DFT results

NbMnPb (P-62m)
functional: LAK
net magnetic moment μ: 1.07 Bohr magnetons per atom

In2Ga2AlN5 (Imm2, #44), (001) plane strained biaxially by +2%, remaining dimensions unchanged
functional: DFT (PBEsol)
mean nearest-neighbor separation: 1.993 Å
shortest Al nearest-neighbour distance: 1.922 Å
first-shell Al bond distance (max.): 1.944 Å

Zn2GaAl3O8 (R-3m, #166)
functional: DFT (PBEsol)
minimum optical phonon frequency ω_min at the Γ point (imaginary modes negative): 177.4 cm-1
average ε∞: 3.631
n_avg (long-wavelength limit, mean over directions): 1.905
Δn (ne − no): 0.030

Pb2HfTiO6 (P4mm, #99), biaxial ε∥ = -2%, (001) plane
functional: DFT (PBEsol)
(001) out-of-plane strain: 3.561 %